DFT results

formula	system	functional	remark	result
Si/Ti-terminated Ti<sub>5</sub>Si<sub>3</sub>(0001) with one Ti atom 3.8 Å below the surface replaced by Mg	-	rev-vdW-DF2	-	height of the magnesium atom over the uppermost atoms of the pristine surface -3.78 angstrom; displacement Δr of Mg from its nominal lattice site 0.07 angstrom; nearest-neighbor Mg–Ti distance 2.63 angstrom; nearest-neighbor Mg–Si distance 2.64 angstrom; Bader effective charge of Mg 1.49 e; largest shift in a host atom's position 0.07 angstrom
Si-terminated ZrSi<sub>2</sub>(021) slab with Mg substituted at one Si site 5.3 Å below the surface	axes c < a < b	rev-vdW-DF2	-	height of the magnesium atom over the uppermost atoms of the pristine surface -5.29 angstrom; displacement Δr of Mg from its nominal lattice site 0.05 angstrom; nearest-neighbor Mg–Si distance 2.68 angstrom; nearest-neighbor Mg–Zr distance 2.91 angstrom; Bader effective charge of Mg 1.38 e; largest shift in a host atom's position 0.17 angstrom
Si/Ti-terminated TiSi(210) with one outermost Si atom replaced by Mg	a > c > b	rev-vdW-DF2	-	height of the magnesium atom over the uppermost atoms of the pristine surface 0.73 angstrom; displacement Δr of Mg from its nominal lattice site 0.73 angstrom; nearest-neighbor Mg–Si distance 2.66 angstrom; nearest-neighbor Mg–Ti distance 2.87 angstrom; Bader effective charge of Mg 0.64 e; largest shift in a host atom's position 0.14 angstrom
Mg substituting for one Ti atom 4.2 Å beneath the Si-terminated (021) surface of C49-TiSi<sub>2</sub>	setting with a < c < b	rev-vdW-DF2	the real surface would probably be partly covered by its own adatoms	height of the magnesium atom over the uppermost atoms of the pristine surface -4.10 angstrom; displacement Δr of Mg from its nominal lattice site 0.10 angstrom; nearest-neighbor Mg–Si distance 2.62 angstrom; nearest-neighbor Mg–Ti distance 3.18 angstrom; Bader effective charge of Mg 1.55 e; largest shift in a host atom's position 0.09 angstrom